DFT results

Σ97 (5 5 12)[1-10] symmetric tilt grain boundary in bcc W; r2SCAN; minimum W-W distance: 2.50 angstrom